Ga2Te5 in I4/m, +2.4% biaxial strain in the (001) plane / PET-MAD-S 1.6 (machine-learned potential) / mean phonon thermal conductivity κph at a temperature of 300 K: 2.317 W m⁻¹ K⁻¹ / lattice thermal conductivity perpendicular to the c axis at room temperature: 1.968 W m⁻¹ K⁻¹ / c-axis lattice thermal conductivity at room temperature: 3.014 W m⁻¹ K⁻¹ / lattice thermal conductivity (κxx + κyy + κzz)/3 at room temperature with one isotope per element: 2.354 W m⁻¹ K⁻¹
Cu2TaTi in Pmmm / LDA (VWN) / calculated bandgap: 0.0 eV
TlIn3F4 in I4mm / r²SCAN+rVV10 / calculated density: 6.801 g/cc / average distance from each atom to its closest neighbor: 2.329 Å / lattice parameter a: 4.962 Å / cell length c: 12.39 Å / mean interatomic distance between thallium and its 5 nearest neighbouring atoms: 2.720 Å / mean interatomic distance between indium and its 5 nearest neighbouring atoms: 2.540 Å
ZrTi3Au4 in P4mm / DFT-r2SCAN / DOS near EF (about ±0.2 eV): 0.513 states/eV per atom
ZrHf2S6 in Cm, +2% uniaxial strain along [100] / DFT-r2SCAN / wavenumber of the lowest-lying optical phonon at the Brillouin zone centre (negative if imaginary): 61.37 cm⁻¹ / average electronic part of the relative permittivity: 8.663 / long-wavelength refractive index n∞ averaged over polarisation directions: 2.943
LuSc2LaO6 in P3m1 / r²SCAN+D3(BJ) (remark: without LO-TO splitting) / highest Γ-point phonon frequency: 659 cm⁻¹
Ru2PtNi in P4mm / MACE-MPA-0 (machine-learned potential) / B0: 229 GPa
Ba2SrAs2 in P-3m1 / vdW-DF2 / ΔEf: -1.1 eV atom⁻¹
BeCaSe2 in I-42d / DFT-PBEsol / hole effective mass mh* harmonically averaged over directions: 0.397 m0
bixbyite In2O3, +1.2% biaxial strain in the (001) plane / DFT-PBEsol / wavenumber of the lowest-lying optical phonon at the Brillouin zone centre (negative if imaginary): 95.09 cm⁻¹
Cs2SrPbCl6 in Fm-3m / DFT-HSE06 / calculated direct gap Eg,dir: 5.308 eV
InHf5 in P4/mmm, on the lattice of Nb5In / DFT (LDA) / DOS near EF (about ±0.2 eV): 1.220 states/eV per atom